{"formula": "AlScBi2O6", "sg": "P4/mmm", "xc": "SCAN", "remark": "doubtful", "hole mass (harmonic mean over directions) [m_e]": 1.448}